bismuth scandium oxide (C2/c) by DFT-r2SCAN → spontaneous polarization Ps 0.0 μC/cm²
Cu3TiO4 (C2/m) by r2SCAN+U → spontaneous polarization Ps 0.0 μC/cm²
Mg2MnWO6 (R3) by r2SCAN+U → spontaneous polarization Ps 84.0 μC/cm², barrier height for polarisation switching, upper bound 82.1 meV atom⁻¹, upper bound on the polar well depth 48.9 meV atom⁻¹, upper limit on the intrinsic ferroelectric switching field Esw 57.0 MV/cm, excess energy of the non-polar reference phase over the polar crystal 48.9 meV atom⁻¹
Bi2TiO5 (Cmc21) by DFT-r2SCAN → spontaneous polarization Ps 36.6 μC/cm², barrier height for polarisation switching, upper bound 19.9 meV atom⁻¹, upper bound on the polar well depth 19.9 meV atom⁻¹, upper limit on the intrinsic ferroelectric switching field Esw 8.5 MV/cm, excess energy of the non-polar reference phase over the polar crystal 19.9 meV atom⁻¹
BaSn2O2(OH)2 (P21/m) by r2SCAN+rVV10 → spontaneous polarization Ps 0.0 μC/cm²
Bi2ZnTiO6 (I4mm) by DFT-r2SCAN → spontaneous polarization Ps 153 μC/cm², barrier height for polarisation switching, upper bound 230 meV atom⁻¹, upper bound on the polar well depth 230 meV atom⁻¹, upper limit on the intrinsic ferroelectric switching field Esw 34.9 MV/cm, excess energy of the non-polar reference phase over the polar crystal 230 meV atom⁻¹
Ag3ZnF7 (Cm) by DFT-r2SCAN → spontaneous polarization Ps 5.6 μC/cm², barrier height for polarisation switching, upper bound 0.1 meV atom⁻¹, upper bound on the polar well depth 0.1 meV atom⁻¹, excess energy of the non-polar reference phase over the polar crystal 0.1 meV atom⁻¹
MnIn2SnO6 (R3) by r2SCAN+U → spontaneous polarization Ps 89.0 μC/cm², barrier height for polarisation switching, upper bound 147 meV atom⁻¹, upper bound on the polar well depth 64.2 meV atom⁻¹, upper limit on the intrinsic ferroelectric switching field Esw 72.2 MV/cm, excess energy of the non-polar reference phase over the polar crystal 64.2 meV atom⁻¹
BaSrAl4O8 (Imm2) by DFT-r2SCAN → spontaneous polarization Ps 84.3 μC/cm², barrier height for polarisation switching, upper bound 118 meV atom⁻¹, upper bound on the polar well depth 114 meV atom⁻¹, upper limit on the intrinsic ferroelectric switching field Esw 44.2 MV/cm, excess energy of the non-polar reference phase over the polar crystal 114 meV atom⁻¹
K2SmP2S7 (C2) by r2SCAN+rVV10 (remark: 4f levels left out) → spontaneous polarization Ps 7.5 μC/cm², barrier height for polarisation switching, upper bound 8.4 meV atom⁻¹, upper bound on the polar well depth 8.4 meV atom⁻¹, upper limit on the intrinsic ferroelectric switching field Esw 10.6 MV/cm, excess energy of the non-polar reference phase over the polar crystal 8.4 meV atom⁻¹
lanthanum(III) fluoride (P63cm) by DFT-r2SCAN → spontaneous polarization Ps 0.6 μC/cm², barrier height for polarisation switching, upper bound 0.3 meV atom⁻¹, upper bound on the polar well depth -0.3 meV atom⁻¹, excess energy of the non-polar reference phase over the polar crystal -0.3 meV atom⁻¹
V2WO8 (Cm) by DFT-r2SCAN → spontaneous polarization Ps 32.1 μC/cm², barrier height for polarisation switching, upper bound 24.8 meV atom⁻¹, upper bound on the polar well depth 24.8 meV atom⁻¹, upper limit on the intrinsic ferroelectric switching field Esw 15.3 MV/cm, excess energy of the non-polar reference phase over the polar crystal 24.8 meV atom⁻¹
RbTiI3 (P1) by r2SCAN+U+rVV10 → spontaneous polarization Ps 0.0 μC/cm²
orthorhombic lanthanum dititanate (Cmc21) by DFT-r2SCAN → spontaneous polarization Ps 39.7 μC/cm², barrier height for polarisation switching, upper bound 16.4 meV atom⁻¹, upper bound on the polar well depth 16.4 meV atom⁻¹, upper limit on the intrinsic ferroelectric switching field Esw 8.0 MV/cm, excess energy of the non-polar reference phase over the polar crystal 16.4 meV atom⁻¹; vs expt.: La2Ti2O7 (P21): spontaneous polarisation 5 μC/cm²
Sr6Nb2O11 (P1) by DFT-r2SCAN → spontaneous polarization Ps 9.4 μC/cm², barrier height for polarisation switching, upper bound 36.9 meV atom⁻¹, upper bound on the polar well depth -0.3 meV atom⁻¹, upper limit on the intrinsic ferroelectric switching field Esw 167 MV/cm, excess energy of the non-polar reference phase over the polar crystal -0.3 meV atom⁻¹
dibarium ferrite (Imma) by r2SCAN+U → spontaneous polarization Ps 0.0 μC/cm²
Rb2SnTe5 (I4/mcm) by r2SCAN+rVV10 → spontaneous polarization Ps 0.0 μC/cm²
CdBeS2 (Pna21) by DFT-r2SCAN → spontaneous polarization Ps 64.5 μC/cm², barrier height for polarisation switching, upper bound 194 meV atom⁻¹, upper bound on the polar well depth 194 meV atom⁻¹, upper limit on the intrinsic ferroelectric switching field Esw 37.5 MV/cm, excess energy of the non-polar reference phase over the polar crystal 194 meV atom⁻¹
Ba8ZrTi7O24 (I4mm) by DFT-r2SCAN → spontaneous polarization Ps 33.9 μC/cm², barrier height for polarisation switching, upper bound 5.3 meV atom⁻¹, upper bound on the polar well depth 5.3 meV atom⁻¹, upper limit on the intrinsic ferroelectric switching field Esw 3.0 MV/cm, excess energy of the non-polar reference phase over the polar crystal 5.3 meV atom⁻¹
WP3O9 (Cc) by r2SCAN+U → spontaneous polarization Ps 0.0 μC/cm², barrier height for polarisation switching, upper bound 4.0 meV atom⁻¹, upper bound on the polar well depth 4.0 meV atom⁻¹, excess energy of the non-polar reference phase over the polar crystal 4.0 meV atom⁻¹
BiGeF7 (P21) by DFT-r2SCAN → spontaneous polarization Ps 20.2 μC/cm², barrier height for polarisation switching, upper bound 20.8 meV atom⁻¹, upper bound on the polar well depth 20.8 meV atom⁻¹, upper limit on the intrinsic ferroelectric switching field Esw 18.2 MV/cm, excess energy of the non-polar reference phase over the polar crystal 20.8 meV atom⁻¹
CaY4S7 (Cm) by DFT-r2SCAN → spontaneous polarization Ps 31.0 μC/cm², barrier height for polarisation switching, upper bound 32.6 meV atom⁻¹, upper bound on the polar well depth 13.7 meV atom⁻¹, upper limit on the intrinsic ferroelectric switching field Esw 29.5 MV/cm, excess energy of the non-polar reference phase over the polar crystal 13.7 meV atom⁻¹
Bi2FeInO6 (R3) by r2SCAN+U → spontaneous polarization Ps 105 μC/cm², barrier height for polarisation switching, upper bound 115 meV atom⁻¹, upper bound on the polar well depth 19.1 meV atom⁻¹, upper limit on the intrinsic ferroelectric switching field Esw 46.1 MV/cm, excess energy of the non-polar reference phase over the polar crystal 19.1 meV atom⁻¹
Bi6CoO8(SO4)2 (C2) by r2SCAN+U → spontaneous polarization Ps 39.5 μC/cm², barrier height for polarisation switching, upper bound 38.6 meV atom⁻¹